Simulation summary

Within r²SCAN with HSE06 band edges, a tungsten-on-magnesium antisite (W_Mg) in WMg3N4 [Pmn21] (site 4b at 0.25 0.33 0.5) is found to have a no. of unpaired e⁻ (charge -2) of 0.00.